Computed values

r2SCAN run on LiAmF4 (space group I41/a) finished: mean Li Bader volume = 3.1 Å3, mean Am Bader volume = 16.7 Å3, mean F Bader volume = 14.6 Å3
r2SCAN+rVV10 run on Ge3SbSe6 (space group P21/m) finished: mean Ge Bader volume = 17.0 Å3, mean Sb Bader volume = 24.2 Å3, mean Se Bader volume = 29.5 Å3
r2SCAN run on Ta2ZnAl3 (space group P63/mmc) finished: mean Ta Bader volume = 18.5 Å3, mean Zn Bader volume = 18.2 Å3, mean Al Bader volume = 10.6 Å3
r2SCAN run on TiAuZn4 (space group P6/mmm) finished: mean Ti Bader volume = 11.0 Å3, mean Au Bader volume = 21.9 Å3, mean Zn Bader volume = 14.2 Å3
r2SCAN run on Mg4In3Bi (space group Pmma) finished: mean Mg Bader volume = 8.7 Å3, mean In Bader volume = 37.9 Å3, mean Bi Bader volume = 42.7 Å3
r2SCAN+U run on Fe3O(TeO3)3Cl (space group P2_1/c) finished: mean Fe Bader volume = 7.7 Å3, mean Te Bader volume = 18.3 Å3, mean Cl Bader volume = 29.1 Å3, mean O Bader volume = 13.7 Å3
r2SCAN+rVV10 run on Sr3PtSb2 (space group Pnma) finished: mean Sr Bader volume = 21.4 Å3, mean Pt Bader volume = 31.1 Å3, mean Sb Bader volume = 46.4 Å3
r2SCAN run on Zr2TiV (space group Fm-3m) finished: mean Zr Bader volume = 20.2 Å3, mean Ti Bader volume = 17.4 Å3, mean V Bader volume = 22.6 Å3
r2SCAN+rVV10 run on Cs4CaCd3Cl12 (space group Im-3m) finished: mean Cs Bader volume = 37.3 Å3, mean Ca Bader volume = 12.5 Å3, mean Cd Bader volume = 15.4 Å3, mean Cl Bader volume = 31.0 Å3
r2SCAN run on SrAg6In4 (space group P-6) finished: mean Sr Bader volume = 21.3 Å3, mean Ag Bader volume = 21.7 Å3, mean In Bader volume = 23.1 Å3
r2SCAN run on Er2Mo3Si4 (space group P21/c) finished: mean Er Bader volume = 14.6 Å3, mean Mo Bader volume = 16.6 Å3, mean Si Bader volume = 17.4 Å3
r2SCAN+rVV10 run on KCu2IBrCl (space group P2_1/m) finished: mean K Bader volume = 21.5 Å3, mean Cu Bader volume = 13.3 Å3, mean I Bader volume = 42.4 Å3, mean Br Bader volume = 35.0 Å3, mean Cl Bader volume = 28.8 Å3
r2SCAN run on Ti3V3Ga2 (space group R32) finished: mean Ti Bader volume = 12.1 Å3, mean V Bader volume = 14.7 Å3, mean Ga Bader volume = 20.4 Å3
r2SCAN run on BaCu3Ga2 (space group Cmcm) finished: mean Ba Bader volume = 26.3 Å3, mean Cu Bader volume = 16.9 Å3, mean Ga Bader volume = 16.7 Å3
r2SCAN+rVV10 run on Rb3Np3ZrSe8 (space group R-3m) finished: mean Rb Bader volume = 28.8 Å3, mean Np Bader volume = 22.3 Å3, mean Zr Bader volume = 14.0 Å3, mean Se Bader volume = 37.9 Å3
r2SCAN+rVV10 run on C6H9ClCuN2O4 (space group P-1) finished: mean N Bader volume = 13.0 Å3, mean H Bader volume = 3.8 Å3, mean Cu Bader volume = 10.9 Å3, mean C Bader volume = 8.0 Å3, mean O Bader volume = 16.6 Å3, mean Cl Bader volume = 28.1 Å3
r2SCAN run on MoSb2O6 (space group P-1) finished: mean Mo Bader volume = 8.9 Å3, mean Sb Bader volume = 19.1 Å3, mean O Bader volume = 13.7 Å3
r2SCAN run on hexagonal CoNiP (space group P-62m) finished: mean Co Bader volume = 9.5 Å3, mean Ni Bader volume = 9.7 Å3, mean P Bader volume = 12.4 Å3
r2SCAN+rVV10 run on RaPb5Br12 (space group C2/m) finished: mean Ra Bader volume = 32.5 Å3, mean Pb Bader volume = 25.8 Å3, mean Br Bader volume = 40.2 Å3
r2SCAN run on La2Zn5Al3 (space group P-4m2) finished: mean La Bader volume = 23.3 Å3, mean Zn Bader volume = 19.4 Å3, mean Al Bader volume = 18.4 Å3
r2SCAN run on Rb2NaAl6F21 (space group C2) finished: mean Rb Bader volume = 27.1 Å3, mean Na Bader volume = 8.1 Å3, mean Al Bader volume = 3.0 Å3, mean F Bader volume = 14.1 Å3
r2SCAN+rVV10 run on VN3S2Br2 (space group P-1) finished: mean V Bader volume = 8.3 Å3, mean N Bader volume = 15.2 Å3, mean S Bader volume = 19.0 Å3, mean Br Bader volume = 34.2 Å3
r2SCAN run on AcZn2AlSi (space group Imm2) finished: mean Ac Bader volume = 25.2 Å3, mean Zn Bader volume = 18.6 Å3, mean Al Bader volume = 13.1 Å3, mean Si Bader volume = 25.8 Å3
r2SCAN+rVV10 run on C20H10Cl6O2 (space group P-1) finished: mean C Bader volume = 9.5 Å3, mean H Bader volume = 6.1 Å3, mean O Bader volume = 17.9 Å3, mean Cl Bader volume = 28.8 Å3
r2SCAN run on NdCuIn (space group P-62m) finished: mean Nd Bader volume = 21.5 Å3, mean Cu Bader volume = 20.4 Å3, mean In Bader volume = 25.4 Å3
r2SCAN run on ZrTiPdAg (space group P4mm) finished: mean Zr Bader volume = 16.3 Å3, mean Ti Bader volume = 14.4 Å3, mean Pd Bader volume = 20.2 Å3, mean Ag Bader volume = 19.8 Å3
r2SCAN run on Pr5Si3N9 (space group Cmce) finished: mean Pr Bader volume = 17.8 Å3, mean Si Bader volume = 3.2 Å3, mean N Bader volume = 15.7 Å3
r2SCAN run on Li2MgHfSe4 (space group P2/m) finished: mean Li Bader volume = 3.9 Å3, mean Mg Bader volume = 6.0 Å3, mean Hf Bader volume = 13.2 Å3, mean Se Bader volume = 34.3 Å3
r2SCAN run on Ca2Pt2Sn (space group C2/c) finished: mean Ca Bader volume = 14.0 Å3, mean Pt Bader volume = 29.0 Å3, mean Sn Bader volume = 27.1 Å3
r2SCAN run on ScMn2Ge2 (space group I4/mmm) finished: mean Sc Bader volume = 12.2 Å3, mean Mn Bader volume = 13.6 Å3, mean Ge Bader volume = 21.8 Å3
r2SCAN run on La(SeO3)F (space group P-1) finished: mean La Bader volume = 19.1 Å3, mean Se Bader volume = 19.0 Å3, mean O Bader volume = 17.8 Å3, mean F Bader volume = 19.1 Å3
r2SCAN+rVV10 run on Ba3Ga2Sb4 (space group C2/c) finished: mean Ba Bader volume = 30.6 Å3, mean Ga Bader volume = 20.9 Å3, mean Sb Bader volume = 46.9 Å3